[r2SCAN meta-GGA] indium zinc oxide (amorphous, 1 In per 5 Zn), O atom (bonded to 1 In and 4 Zn; 2.95 Å from the defect) at interstitial H (charge -1; as a hydroxyl; nearest metals Zn at 2.3 Å, Zn at 2.3 Å, In at 2.5 Å, Zn at 2.6 Å and Zn at 2.6 Å) (remark: not checked against measurements; a learned potential made the glass; it may ionize in a larger cell; metals trap two of the electrons, and in HSE06 such forms are almost never as stable as charge +1; includes a lasting rearrangement of the glass; without the cell's charged background, about 0.2 eV higher per unit of positive charge; with the core hole its sign may differ): initial-state O 1s core-level binding energy shift relative to the O average in the defect-free film = -0.10 eV, O 1s binding energy shift without final-state effects, relative to the same atom in the absence of the defect = -0.17 eV
[r2SCAN meta-GGA] indium zinc oxide (amorphous, 1 In per 3 Zn), O atom (bonded to 2 In and 2 Zn; 3.36 Å from the defect) at an O vacancy (charge 0; the missing O was bonded to 4 Zn; nearest metals Zn at 1.5 Å, Zn at 1.9 Å, Zn at 2.2 Å, Zn at 2.3 Å and Zn at 3.3 Å) (remark: not checked against measurements; a learned potential made the glass; includes a lasting rearrangement of the glass; with the core hole its sign may differ): initial-state O 1s core-level binding energy shift relative to the O average in the defect-free film = 0.05 eV, O 1s binding energy shift without final-state effects, relative to the same atom in the absence of the defect = 0.05 eV